DFT results

P substituted for Si at the (211) twin boundary of C11b-type MoSi₂, one solute per 0.85 nm² of GB, occupying the most loosely packed Si site by r2SCAN (remark: not checked against measurements) -> bulk-to-segregation-site energy difference for the solute, substitutional in bulk MoSi₂ as reference (negative = exothermic segregation) -0.03 eV